Simulation summary

cubic GeTe [Fm-3m] (carriers: holes) was studied in HSE06 without spin-orbit coupling, at 300 K, where its hole density-of-states effective mass (HSE06, no SOC) equals 0.18 m₀.